First-principles data

Formula; Symmetry; Case; Functional; Result
orthorhombic LaRh2Zn5; Immm, no. 71; point defect Ag_Zn (9-fold site), 1-in-20 replacement; r2SCAN+SOC; DOS within ~0.4 eV of EF 0.439 states/eV per atom
trigonal TaW3MoN5; P3m1, no. 156; point defect P_N (site 1 of 5), 1-in-20 replacement; HSE06 hybrid DFT; DOS within ~0.4 eV of EF 0.328 states/eV per atom
tetragonal TaWMo; I4mm, no. 107; -; r2SCAN+SOC; cell volume per atom 16.4 A^3/atom
orthorhombic LaAsS; Pnma, no. 62; point defect Se_S, 1-in-8 replacement; N12; calculated gap between the highest occupied and lowest unoccupied levels 0.000 eV
monoclinic LaNbO4; P21, no. 4; point defect v_La (q = 0), 24-atom simulation cell; HSE06 hybrid DFT; "average outward relaxation of the first-neighbor shell around the defect 0.243 angstrom; max. displacement of host atoms 0.629 angstrom"
triclinic SrAg2SnS3Se; P1, no. 1; point defect v_Ag (q = 0) (site 1 of 2), 32-atom simulation cell; r2SCAN+D3(BJ)-ATM; "calculated maximum bandgap in the neighbourhood of the Fermi energy 0.651 eV; calculated gap between the highest occupied and lowest unoccupied levels 0.000 eV"
double perovskite Ba2YSbO6; -; point defect Mo_Sb, 1-in-4 replacement; DFT-LDA; "total magnetization of the cell 1 μ_B; largest atomic spin magnetic moment 0.660 μ_B"
VSnO4; I41md; -; r2SCAN+D3(BJ)-ATM; magnetic moment per atom 0.17 Bohr magnetons per atom